DFT results

compound	case	method	remark	result
α-cristobalite SiO2(101) with 4.9 single silanols per nm²	F atom (bonded to B; F-B 1.34 Å) of intact adsorbed BF3, coverage 0.61 per nm²	r²SCAN ΔSCF on r²SCAN+rVV10 geometries	not checked against measurements	ΔE_B(F 1s) relative to B-bonded F in BF3 gas -2.61 eV; F 1s XPS shift due to initial-state effects, relative to B-bound F in BF3 vapor -1.67 eV; F 1s BE shift due to final-state effects, referenced to F bound to B in BF3 vapor -0.94 eV
amorphous phase of InGaZnO4 (270 K/ps quench)	O atom (bonded to 3 In and 1 Zn at 2.04 to 2.23 Å), non-defective cell, melt-quench realization 6	HSE06 on r²SCAN geometries	such values missed their lab check; a learned potential made the glass	nuclear quadrupole coupling constant C_Q of ¹⁷O -3.80 MHz